Calculated properties

Crystal, Space group, Method, E_form [eV/atom]
La3Cu5, Cmcm, DFT (r2SCAN), -0.18